DFT results

- ordered Cs₁.₅Li₁.₅Sb (space group R3̄m, #166): MACE-MPA-0 (machine-learned potential) lowest optical phonon at the zone centre (negative if imaginary) 34.40 cm⁻¹